Simulation summary

According to a mean-field microkinetic model on optB88-vdW//rev-vdW-DF2 (worse than guessing on published processes), thermal ALD of ruthenium on the (10-15) face of ruthenium by sequential exposure to Ru(p-cymene)(chd) and H2O (doses: 10 Pa for 2 s then 100 Pa for 10 s, with 5 s purges, chd: 1,3-cyclohexadiene, cymene: p-cymene) (remark: this model missed its lab check; every site acts as a step edge in the model; the precursor already loosens a ligand as it lands; the model has no sink for the precursor's carbon, so any that stays limits growth; unlimited, CVD-like growth from an endless supply of gas) has a net Ru deposition per ALD cycle at 200 °C of 56 atoms/nm².